SnGeS3 (P21/c); LDA; mean electron mass: 0.95 m_e
BaCuBiSe₃ (P2₁/m, #11); AM05; mean electron mass: 0.27 m_e